Computed values

gaseous GeF(OH)3, name: fluorotrihydroxygermane
functional: r2SCAN-D4//ωB97X-D3(BJ)
remark: not checked against measurements
first vertical ionization energy: 11.44 eV
adiabatic ionization potential: 10.97 eV
AEA: 0.50 eV
vertical electron detachment energy of the anion: 2.56 eV

gaseous InMe(NiPr2), name: (diisopropylamido)(methyl)indium
functional: B2GP-PLYP-D3(BJ)//ωB97X-D3(BJ)
remark: not checked against measurements
first vertical ionization energy: 6.68 eV
adiabatic ionization potential: 5.49 eV
electron affinity (vertical): 0.97 eV
AEA: 1.57 eV
vertical electron detachment energy of the anion: 1.82 eV

gaseous WO2(OH)2, name: dihydroxodioxotungsten
functional: CCSD(T)//ωB97X-D3(BJ)
remark: not checked against measurements
first vertical ionization energy: 11.35 eV
adiabatic ionization potential: 10.83 eV
AEA: 1.06 eV
vertical electron detachment energy of the anion: 2.34 eV

gaseous GaClI2, name: chlorodiiodogallium
functional: PBE0-D3(BJ)//ωB97X-D3(BJ)
first vertical ionization energy: 9.58 eV

gaseous YI2, name: yttrium diiodide
functional: ωB97M-V//ωB97X-D3(BJ)
remark: not checked against measurements
first vertical ionization energy: 6.53 eV
adiabatic ionization potential: 6.49 eV
AEA: 1.83 eV

gaseous PMe2(OSiMe3), name: dimethyl(trimethylsiloxy)phosphine
functional: ωB97M-V//ωB97X-D3(BJ)
remark: not checked against measurements
first vertical ionization energy: 8.33 eV
adiabatic ionization potential: 7.44 eV

gaseous OsO3, name: osmium trioxide
functional: PBE0-D3(BJ)//ωB97X-D3(BJ)
first vertical ionization energy: 11.43 eV

gaseous AlH2(SiH3), name: dihydrido(silyl)aluminium
functional: PBE0-D3(BJ)//ωB97X-D3(BJ)
remark: not checked against measurements
first vertical ionization energy: 9.68 eV
adiabatic ionization potential: 8.79 eV
electron affinity (vertical): 0.65 eV
AEA: 0.93 eV
vertical electron detachment energy of the anion: 1.49 eV

gaseous AuCl(CO), name: carbonylchlorogold
functional: B2GP-PLYP-D3(BJ)//ωB97X-D3(BJ)
remark: not checked against measurements
first vertical ionization energy: 10.42 eV
adiabatic ionization potential: 10.41 eV
electron affinity (vertical): 0.40 eV
AEA: 0.76 eV
vertical electron detachment energy of the anion: 1.79 eV

gaseous WHCl5, name: pentachlorohydridotungsten
functional: ωB97M-V//ωB97X-D3(BJ)
remark: not checked against measurements
first vertical ionization energy: 10.65 eV
AIE (cation rearranges): 7.33 eV
electron affinity (vertical): 3.50 eV
AEA: 3.98 eV

gaseous MoO2ClI, name: chloroiododioxomolybdenum
functional: B2GP-PLYP-D3(BJ)//ωB97X-D3(BJ)
remark: not checked against measurements
first vertical ionization energy: 10.25 eV
AEA: 2.48 eV

gaseous CF2ClBr, name: bromochlorodifluoromethane
functional: r2SCAN-D4//ωB97X-D3(BJ)
remark: this method's mean absolute error is over its lab check's limit
first vertical ionization energy: 11.01 eV